Calculated properties

At the HSE level, the lithium niobium nitride LiNbN2 (space group Pnma) shows a calculated minimum vertical gap between the valence and conduction bands of 2.54 eV, a density of 4.53 g/cm3 and an energy above the lowest-energy combination of other phases of -30 meV per atom. According to r²SCAN, the (102) surface of TaNb12In3 (space group Pmmm) has a specific surface energy of 2.24 J m⁻². At the HSE level, AgInTeS (space group I2_12_12_1) shows an a-axis lattice thermal conductivity at 300 K (BTE, HSE06) of 0.87 W m-1 K-1, a lattice contribution to the thermal conductivity along b at 300 K (Boltzmann transport, HSE06 hybrid functional) of 0.94 W m-1 K-1, a HSE06 κ_ph(300 K) along the crystallographic c axis from the Peierls–Boltzmann equation of 0.93 W m-1 K-1, a mean free path above which phonons carry half of the heat at 300 K (Boltzmann transport, HSE06) of 41.8 nm, an average isotopically pure lattice thermal conductivity at 300 K (BTE, HSE06) of 0.91 W m-1 K-1 and a HSE06-BTE ratio of four-phonon to total scattering for heat-conducting modes at T = 300 K of 26.6 %. At the r2SCAN, intrinsic part, bands filled at 300 K level, Pd4Au5 (space group I4/mmm) shows a SHC for spin along the spin-current direction (r2SCAN) of 86 ħ/e S/cm and a spin-Hall conductivity (SHC) at the r²SCAN level of 534 ħ/e S/cm. At the r²SCAN level, a (121)-oriented intermetallic ScReAl surface (space group Imma) shows a workfunction of 3.96 eV. According to Boltzmann equation in r2SCAN, the calcium magnesium zinc arsenide CaMgZnAs2 (space group P3m1) (temperature: 300) has an orientationally averaged κ_lat at 300 K from r2SCAN of 4.33 W m-1 K-1, a lowest principal lattice thermal conductivity at 300 K from the phonon Boltzmann equation with r2SCAN force constants of 3.27 W m-1 K-1, a highest-to-lowest directional ratio of lattice thermal conductivity κ_l at 300 K obtained by solving the BTE with r2SCAN force constants of 1.48, a mean relative phonon linewidth at 300 K (BTE, r2SCAN) of 1.27 % and a wave-like tunneling fraction of the lattice thermal conductivity at 300 K from the Boltzmann transport equation with r2SCAN of 2.33 %. At the r²SCAN level, the (011) surface plane of nickel ruthenium silicide Ni3RuSi4 (space group Pm) (spin-paired calculation) shows a specific surface energy of 1.79 J m⁻². At the r2SCAN+U level, the cadmium palladium oxide Cd2Pd3O8 (space group C2/m) shows a calculated minimum vertical gap between the valence and conduction bands of 1.45 eV. According to HSE06, on the structure from r2SCAN, of the electrons alone, at long wavelengths, the calcium aluminum fluoride Ca2AlF7 (space group Pnma) has a HSE06 birefringence of 0.017 and an index of refraction calculated with HSE06 of 1.416. According to HSE, HfSiO4 (space group I41/amd) has a κ_ph at 300 K along the most thermally conductive direction, from the BTE at the HSE06 level of 22.22 W m-1 K-1. According to r2SCAN+D4, epsilon-Ag2V4O11 (space group C2/m) has a density of 4.93 g/cm3 and an energy above the lowest-energy combination of other phases of 1 meV per atom. At the r²SCAN level, the magnesium indium oxide MgIn5O8 (space group F-43m) shows a density of 6.37 g/cm3, an energy above the lowest-energy combination of other phases of 79 meV per atom, an energy of cohesion of 4.49 eV per atom and a density of states at the Fermi level of 0.09 per eV per atom. At the r2SCAN+rVV10 level, the lanthanum silver zinc arsenide LaAgZnAs2 (space group P3m1) shows a bulk modulus B_0 of 77 GPa. At the r²SCAN level, antiperovskite Li3OBr shows a lattice thermal conductivity κ_a at 300 K from r2SCAN BTE calculations of 5.11 W m-1 K-1, a r2SCAN lattice thermal conductivity κ_L in the b direction at 300 K from the phonon Boltzmann equation of 5.11 W m-1 K-1, a c-axis phonon thermal conductivity κ_ph at T = 300 K (Boltzmann transport equation, r²SCAN meta-GGA) of 5.11 W m-1 K-1, a κ-weighted median phonon MFP (r2SCAN, BTE, 300 K) of 19.2 nm, a mean κ_lat at 300 K with no phonon–isotope scattering (r2SCAN phonon BTE) of 5.21 W m-1 K-1 and a proportion of heat-carrying phonon scattering due to four-phonon interactions in an r2SCAN BTE calculation at 300 K of 15.3 %. At the HSE level, the scandium chromium oxide Sc4Cr2O9 (space group P-3c1) shows a calculated bandgap of 4.80 eV. According to HSE, Li2CaSiO4 (space group I-42m) (temperature: 300) has a κ_ph at 300 K along the most thermally conductive direction, from the BTE at the HSE06 level of 7.40 W m-1 K-1, an average isotopically pure lattice thermal conductivity at 300 K (BTE, HSE06) of 6.63 W m-1 K-1, a HSE06-BTE ratio of four-phonon to total scattering for heat-conducting modes at T = 300 K of 13.0 %, a mean free path above which phonons carry half of the heat at 300 K (Boltzmann transport, HSE06) of 18.5 nm, an a-axis lattice thermal conductivity at 300 K (BTE, HSE06) of 7.40 W m-1 K-1 and a lattice contribution to the thermal conductivity along b at 300 K (Boltzmann transport, HSE06 hybrid functional) of 7.40 W m-1 K-1. At the r²SCAN level, Sr3Ga2O6 (space group I4/mmm) shows a density of 5.53 g/cm3, an energy above the lowest-energy combination of other phases of 16 meV per atom and an energy of cohesion of 5.20 eV per atom. According to r2SCAN, for the best-conducting or the mean polarisation, Ti5Si3B (space group P6_3/mcm) (remark: above a zero of ε1 at 1.21 eV that is too damped to count) has a lowest plasmon resonance energy (max-conductivity or avg. polarization) of 18.37 eV. At the r²SCAN level, the (10-16) surface of BiSc3Te2 (space group P63/mmc) shows a workfunction of 3.37 eV. At the a learned potential, harmonic, on a structure that the potential relaxed and DFT didn't level, the thallium hafnium selenide TlHfSe2 (space group P-3m1) shows a MLIP-predicted lowest ω_opt(Γ) (< 0 if imaginary) of 28 1/cm, a ML-potential frequency of the top Gamma-point phonon excluding the LO shift of 226 1/cm, a lowest phonon frequency at cell-doubling wavevectors from a machine-learning potential (negative if imaginary) of 18 1/cm, a largest imaginary phonon frequency from a machine-learning potential (given as negative, 0 if none) of 0 1/cm, a MLIP maximum phonon frequency of 228 1/cm and a MLIP-predicted mean phonon wavenumber of 115 1/cm. According to r2SCAN+rVV10, the (011) surface of S (space group Pnnm) has a specific surface energy of 0.12 J m⁻². At the r²SCAN level, the yttrium scandium oxide Y3ScO6 (space group Ia-3) shows a ΔH_f of -3.84 eV per atom. According to r2SCAN+rVV10, the neodymium gallium telluride NdGaTe2 (space group P2_1/m) has a volume per atom of 28.2 Å³ per atom. According to r²SCAN, intermetallic ScNi (space group Pm-3m) has a density of 5.53 g/cm3, an energy above the lowest-energy combination of other phases of -48 meV per atom, an energy of cohesion of 4.81 eV per atom and a density of states at the Fermi level of 0.65 per eV per atom.